We ran r2SCAN meta-GGA on Cu3BaP3 (Pm-3n) and found that its field gradient Vzz (Ba) is 0.00 ×10²¹ V/m², its field gradient Vzz (Cu) is 2.16 ×10²¹ V/m², its field gradient's asymmetry (Cu) is 0.00, its quadrupole coupling size (Cu) is 11.5 MHz, its highest NQR line (Cu) is 5.74 MHz and its field gradient Vzz (P) is 5.66 ×10²¹ V/m².
We ran r2SCAN meta-GGA on CuZr4Sb7 (P4bm) and found that its states at the Fermi level per eV per atom of its element (Zr 4d) is 0.75, its states at the Fermi level per eV per atom of its element (Cu 3d) is 0.090, its states at the Fermi level per eV per atom of its element (Sb 5s) is 0.016 and its states at the Fermi level per eV per atom of its element (Sb 5p) is 0.19.
When Sc4Pd2ZnAl (R-3m) is calculated with r2SCAN meta-GGA, the reflectance (450 nm) is 38 %, the reflectance (550 nm) is 35 %, the reflectance (633 nm) is 39 % and the reflectance (650 nm) is 40 %.
When C22H16F6O2S2 (P-1) is calculated with r2SCAN+rVV10, the distance to the next valence band is 0.84 eV.
When SbP2O7 (P21) is calculated with HSE06 hybrid DFT, the theoretical least direct gap is 1.33 eV and the theoretical band gap with spin-orbit coupling is 1.18 eV.
We ran r2SCAN meta-GGA on Zn6Rh (Fm-3m) and found that its states at the Fermi level is 0.30 per eV per atom.
We ran r2SCAN+rVV10 on Np2NaCs3Se6 (C2/m) and found that its nearest neighbours (Np–Se) is 2.84 Å, its nearest neighbours (Na–Se) is 3.04 Å and its nearest neighbours (Cs–Se) is 3.49 Å.
When Pb8Zn(BO3)6 (R-3) is calculated with r2SCAN shifted to the HSE06 gap, the refractive index at 589 nm (across c) is 2.12 and the refractive index at 589 nm (along c) is 2.03.
We ran r2SCAN meta-GGA on PdFe4Ti (F-43m) and found that its magnetisation is 1.37 T and its spin polarisation at Fermi level is -75 %.
When InRhRu2Sc4 (R-3m) is calculated with r2SCAN meta-GGA, the wavelength (dip in reflectance) is 470 nm and the reflectance (dip in reflectance) is 38 %.
We ran r2SCAN meta-GGA on GdCN2Cl (P21/m) and found that its electrons per atom (filled shells, N 2p) is 3.9, its band centre from the valence band top (filled shells, N 2p) is -3.14 eV, its electrons per atom (filled shells, Cl 3p) is 5.4 and its band centre from the valence band top (filled shells, Cl 3p) is -2.47 eV.
We ran r2SCAN meta-GGA on CmMnSbO (P4/nmm) and found that its mean electron mass is 2.50 m_e.
We ran r2SCAN meta-GGA on LiBa3RuIrO9 (P63mc) and found that its electron mass (in the ab plane) is 2.0 m_e and its electron mass (along c) is 4.3 m_e.
We ran r2SCAN meta-GGA on RhCo3Zr4 (R-3m) and found that its field gradient Vzz (Rh) is -1.28 ×10²¹ V/m² and its field gradient's asymmetry (Rh) is 0.00.
When cesium hexabromotantalate(V) (F-43m) is calculated with r2SCAN+rVV10, the mean Bader charge (Cs) is 0.86 e, the mean Bader charge (Ta) is 2.33 e and the mean Bader charge (Br) is -0.53 e.
We ran r2SCAN meta-GGA on Ba3Ag9Zn2 (Immm) and found that its electrons per atom (filled shells, Ba 5p) is 6.0, its band centre from the Fermi level (filled shells, Ba 5p) is -14.19 eV, its electrons per atom (filled shells, Ag 4d) is 9.9, its band centre from the Fermi level (filled shells, Ag 4d) is -4.95 eV, its electrons per atom (filled shells, Zn 3d) is 10 and its band centre from the Fermi level (filled shells, Zn 3d) is -7.64 eV.
When AlAg5La6 (Cmmm) is calculated with r2SCAN meta-GGA, the nearest neighbours (La–Ag) is 3.20 Å and the nearest neighbours (La–Al) is 3.31 Å.
When C10H8Br2N2Pb (C2/c) is calculated with r2SCAN+rVV10 shifted to the HSE06 gap, the refractive index at 589 nm (at 37° from c) is 1.82, the refractive index at 589 nm (along b) is 1.98 and the refractive index at 589 nm (at 50° from a) is 2.20.
We ran r2SCAN meta-GGA on Al2RhMn (P4/mmm) and found that its states at the Fermi level is 0.36 per eV per atom.
We ran r2SCAN meta-GGA on AuPdY2 (P21/m) and found that its permittivity at 633 nm (ε1) is -5.5 and its permittivity at 633 nm (ε2) is 10.
When NbTlKCl6 (P-31c) is calculated with r2SCAN+rVV10, the nearest neighbours (Nb–Cl) is 2.42 Å, the nearest neighbours (K–Cl) is 3.11 Å and the nearest neighbours (Tl–Cl) is 3.15 Å.
We ran r2SCAN+U on Tl2Mn(H2P2O7)2·2H2O (P-1) and found that its electron density of states mass is 1.5 m_e, its effective density of conduction states at 300 K is 4.6e+19 per cm³, its distance to the next conduction band of its spin is 0.01 eV, its distance to the conduction bottom of the other spin is 0.01 eV, its hole density of states mass is 11 m_e and its effective density of valence states at 300 K is 9.6e+20 per cm³.
We ran r2SCAN+U on Bi7Fe3Ti3O21 (Cm) and found that its mean Bader basin volume (Bi) is 18.9 Å³, its mean Bader basin volume (Fe) is 7.4 Å³, its mean Bader basin volume (Ti) is 7.1 Å³ and its mean Bader basin volume (O) is 12.9 Å³.
We ran r2SCAN meta-GGA on AuPd6Ge (P4/mmm) and found that its resistivity times mean free path along worst axis is 11.4 ×10⁻¹⁶ Ω m².